EAM (force field) run on MoW (110) surface (space group P4/mmm), 4.5 Å film finished: surface energy = 2.4 J/m²
LDA run on CNZr2 (110) surface (space group P4/mmm), 6.9 Å film (remark: doubtful: it includes the strain energy of another functional's geometry) finished: surface energy = 1.9 J/m²
PBE run on GaO3Sc (11-20) surface (space group R-3), 7.8 Å film finished: surface energy = 1.2 J/m²
RPBE run on AsBaFe2P (100) surface (space group I4mm), 3.9 Å film (remark: doubtful: it includes the strain energy of another functional's geometry) finished: surface energy = 1.2 J/m²
MACE-MPA-0 (machine-learned potential) run on rutile O2Sn (100) surface, 11.9 Å film finished: surface energy = 1.1 J/m²
r²SCAN run on rocksalt BrRb (110) surface, 4.8 Å film (remark: doubtful: it includes the strain energy of another functional's geometry) finished: surface energy = 0.2 J/m²
PBEsol run on GaInAlN3 (space group C2/m), (100) surface, 7.5 Å film finished: surface energy = 2.1 J/m²
PBE run on Mn2Sb (100) surface (space group P4/nmm), 3.9 Å film (remark: not the ground state; doubtful: it includes the strain energy of another functional's geometry) finished: surface energy = 0.9 J/m²
RPBE run on AgMgTiTl (110) surface (space group F-43m), 12.0 Å film (remark: doubtful: it includes the strain energy of another functional's geometry) finished: surface energy = 0.6 J/m²
PET-MAD-S 1.6 (machine-learned potential) run on Mg5Au (space group R32), (10-10) surface, 9.3 Å film finished: surface energy = 0.7 J/m²
LDA run on CGe2Si (11-20) surface (space group R3m), 5.3 Å film finished: surface energy = 0.9 J/m²
PBE run on Ti3CN2 (space group Immm), (001) surface, 4.5 Å film (remark: doubtful: it includes the strain energy of another functional's geometry) finished: surface energy = 2.8 J/m²
LDA run on S4SeZn5 (100) surface (space group Imm2), 5.7 Å film (remark: doubtful: it includes the strain energy of another functional's geometry) finished: surface energy = 0.7 J/m²
SevenNet-l3i5 (machine-learned potential) run on NbO8Ti2W (001) surface (space group Immm), 10.2 Å film finished: surface energy = 0.6 J/m²
RPBE run on BN (space group F-43m), (110) surface, 5.1 Å film (remark: doubtful: it includes the strain energy of another functional's geometry) finished: surface energy = 2.4 J/m²
LDA run on rhombohedral Bi (10-11) surface (space group R-3m), 11.3 Å film finished: surface energy = 0.4 J/m² [measured: Bi (phase not stated): mean surface energy = 0.55 J/m² (523 K, approximate value)]
PBE run on Al3Ir (11-20) surface (space group P6_3/mmc), 10.7 Å film finished: surface energy = 1.2 J/m²
PBE run on fergusonite NbO4Y (010) surface (space group C2/c), 16.6 Å film finished: surface energy = 1.0 J/m²
PBE run on Cu3Fe (110) surface (space group P4/mmm), 7.2 Å film finished: surface energy = 1.6 J/m²
PBE run on NbO4W (010) surface (space group Cmmm), 14.2 Å film finished: surface energy = 1.0 J/m²
PBEsol run on C5HfNbTa2Zr (010) surface (space group Imm2), 4.5 Å film finished: surface energy = 2.0 J/m²
WC run on Pb2SSe (11-20) surface (space group P3m1), 10.1 Å film (remark: doubtful: it includes the strain energy of another functional's geometry) finished: surface energy = 0.1 J/m²
LAK run on BiSb (11-20) surface (space group R3m), 6.7 Å film (remark: doubtful: it includes the strain energy of another functional's geometry) finished: surface energy = 0.4 J/m²
PET-OMat-S (machine-learned potential) run on CuNi (11-20) surface (space group P-6m2), 6.2 Å film finished: surface energy = 2.1 J/m²
vdW-DF-cx run on HfO2 (100) surface (space group P4_2/nmc), 3.6 Å film (remark: doubtful: it includes the strain energy of another functional's geometry) finished: surface energy = 1.3 J/m²
PET-OMat-S+D3(BJ) (machine-learned potential) run on Na4MgTe2Cl2 (space group I4/mmm), (100) surface, 8.8 Å film finished: surface energy = 0.3 J/m²
rigid-ion Morse (force field) run on MgO2Sr (001) surface (space group Pnma), 11.4 Å film finished: surface energy = 1.2 J/m²
PBEsol run on AlGaP2 (11-20) surface (space group R3m), 5.8 Å film finished: surface energy = 1.0 J/m²
SevenNet-l3i5 (machine-learned potential) run on Ta3CN2 (space group Cm), (010) surface, 5.9 Å film finished: surface energy = 2.7 J/m²
PBEsol run on Cd3Se2Te (110) surface (space group Cmc2_1), 8.7 Å film finished: surface energy = 0.3 J/m²
PBEsol run on AlInN2 (11-20) surface (space group P3m1), 10.0 Å film (remark: doubtful: it includes the strain energy of another functional's geometry) finished: surface energy = 1.5 J/m²
PBEsol run on MoSi2-type AlAu2 (space group I4/mmm), (001) surface, 13.1 Å film finished: surface energy = 1.4 J/m²